cubic indium(III) phosphide (F-43m), under uniaxial compression along [110], all other stress components relaxed by r2SCAN meta-GGA (remark: past the first instability in r2SCAN) -> length of the most stretched In–P bond at 21% compressive strain 2.539 angstrom, length of the most stretched In–P bond at 22% compressive strain 2.564 angstrom